Calculated properties

## amorphous oxide of Ga and Zn in the atomic ratio 2:1, Ga atom (bonded to 4 O at 1.80 to 1.92 Å), quenched structure 6, no defects
LAK on r2SCAN geometries results
remark: such values missed their lab check; a learned potential made the glass
quadrupole interaction constant C_Q of the ⁷¹Ga nucleus: -23.3 MHz

## amorphous Ga-Zn oxide (Ga:Zn = 1:1), Ga atom (bonded to 4 O; 3.36 Å from the defect) at interstitial H (charge -1; as H on metal; nearest metals Zn at 1.6 Å, Zn at 1.8 Å, Ga at 3.1 Å, Ga at 3.2 Å and Zn at 3.3 Å)
HSE06 on r2SCAN geometries results
remark: such values missed their lab check; a learned potential made the glass; usually not the lowest form at this charge
quadrupole interaction constant C_Q of the ⁷¹Ga nucleus: 16.9 MHz

## amorphous oxide of In and Ga in the atomic ratio 1:5, Ga atom (bonded to 4 O; to 5 O without the defect; 3.70 Å from the defect) at an O vacancy (charge 0; the missing O was bonded to 1 In and 2 Ga; nearest metals Ga at 1.3 Å, Ga at 1.4 Å, In at 2.6 Å, Ga at 3.3 Å and In at 3.7 Å)
LAK on r2SCAN geometries results
remark: such values missed their lab check; a learned potential made the glass; the sign means little, as η is near 1
quadrupole interaction constant C_Q of the ⁷¹Ga nucleus: -16.3 MHz

## amorphous Ga2O3, Ga atom (bonded to 4 O at 1.81 to 1.87 Å), defect-free, quenched sample 7
r2SCAN with semicore states results
remark: such values missed their lab check; a learned potential made the glass
quadrupole interaction constant C_Q of the ⁷¹Ga nucleus: 10.4 MHz

## amorphous oxide of In and Ga in the atomic ratio 1:2, Ga atom (bonded to 4 O at 1.82 to 1.92 Å) (the higher in coupling of 2 such), quenched structure 6, no defects
r2SCAN with semicore states results
remark: such values missed their lab check; a learned potential made the glass
quadrupole interaction constant C_Q of the ⁷¹Ga nucleus: 23.9 MHz

## amorphous mixed oxide of indium, gallium and zinc in the atomic proportions 2:3:1, Ga atom (bonded to 5 O at 1.85 to 2.03 Å), quenched structure 3, no defects
r2SCAN with semicore states results
remark: such values missed their lab check; a learned potential made the glass
quadrupole interaction constant C_Q of the ⁷¹Ga nucleus: 22.0 MHz

## amorphous mixed oxide of indium, gallium and zinc in the atomic proportions 1:4:1, Ga atom (bonded to 4 O; 2.64 Å from the defect) at an O vacancy holding two H (charge +2; as one H on metal and a hydroxyl; the missing O was bonded to 2 Ga and 1 Zn; nearest metals Ga at 1.9 Å, Ga at 2.2 Å, Zn at 2.6 Å, Ga at 3.0 Å and Ga at 3.6 Å)
LAK on r2SCAN geometries results
remark: such values missed their lab check; a learned potential made the glass
quadrupole interaction constant C_Q of the ⁷¹Ga nucleus: 11.5 MHz

## amorphous Ga-Zn oxide (Ga:Zn = 1:2), Ga atom (bonded to 4 O; 3.93 Å from the defect) at an O vacancy holding two H (charge 0; as two H on metals; the missing O was bonded to 4 Zn; nearest metals Zn at 1.6 Å, Zn at 1.8 Å, Zn at 2.3 Å, Zn at 2.6 Å and Zn at 3.4 Å)
LAK on r2SCAN geometries results
remark: such values missed their lab check; a learned potential made the glass
quadrupole interaction constant C_Q of the ⁷¹Ga nucleus: 11.8 MHz

## amorphous oxide of Ga and Zn in the atomic ratio 5:1, Ga atom (bonded to 5 O; 3.22 Å from the defect) at an O vacancy (charge +2; the missing O was bonded to 3 Ga; nearest metals Ga at 1.7 Å, Ga at 2.4 Å, Ga at 2.7 Å, Ga at 2.9 Å and Ga at 3.2 Å)
LAK on r2SCAN geometries results
remark: such values missed their lab check; a learned potential made the glass
quadrupole interaction constant C_Q of the ⁷¹Ga nucleus: 15.4 MHz

## amorphous In-Ga-Zn oxide (In:Ga:Zn = 3:2:1), Ga atom (bonded to 4 O at 1.83 to 1.88 Å) (the higher in coupling of 2 such), defect-free, quenched sample 3
r2SCAN with semicore states results
remark: such values missed their lab check; a learned potential made the glass; the sign means little, as η is near 1
quadrupole interaction constant C_Q of the ⁷¹Ga nucleus: 20.5 MHz

## amorphous In-Ga-Zn oxide (In:Ga:Zn = 10:1:1), Ga atom (bonded to 5 O; 2.38 Å from the defect) at interstitial H (charge +1; as a hydroxyl; nearest metals Ga at 2.4 Å, In at 2.6 Å, In at 2.8 Å, In at 2.9 Å and Zn at 3.2 Å)
r2SCAN results
remark: such values missed their lab check; a learned potential made the glass; includes a lasting rearrangement of the glass
quadrupole interaction constant C_Q of the ⁷¹Ga nucleus: 13.3 MHz
η (EFG): 0.88